DFT results

r2SCAN+rVV10 gives rhombohedral K2OsTaO6 (space group R-3m, No. 166) a volume of 12.1 Å³/atom. r²SCAN predicts that Sm7Tl6Si2 (space group Cmmm) has a formation energy of -0.57 eV/atom. r2SCAN+rVV10 predicts that monoclinic Bi2Si2O5 (space group C2, No. 5) has a volume of 17.8 Å³/atom. r²SCAN predicts that monoclinic wolframite-type CuWO4 has a density of 7.94 g/cm³, an energy above competing phases of 13 meV/atom and a cohesive energy of 5.65 eV/atom. As measured, CuWO4 (P-1) has a density of 7.5 g/cm³ (298 K). r²SCAN predicts that tetragonal Mn8Al9Si7 (space group P4mm, No. 99) has a density of 5.00 g/cm³, an energy above competing phases of 16 meV/atom, a cohesive energy of 4.08 eV/atom and a states at Fermi level of 0.05 per eV per atom. r2SCANh predicts that tetragonal Zn2AlAsN4 (space group I-4, No. 82) has a volume of 11.1 Å³/atom. r²SCAN predicts that orthorhombic Ca12Mg2Cu5 (space group Imm2, No. 44) has a computed band gap of 0.00 eV. r2SCAN+rVV10 gives GdAlI (space group P-3m1) a volume of 30.4 Å³/atom.